DFT results

B substituting for Si at the Σ9 (221)[1-10] symmetric tilt grain boundary in diamond-cubic Si, substitutional on Si, 1.6 Å off the boundary plane, supercell charge -1, area per solute 1.33 nm²
functional: DFT-r2SCAN
remark: not checked against measurements; no finite-size charge correction
segregation energy from a substitutional site in bulk Si (negative if bound): -0.17 eV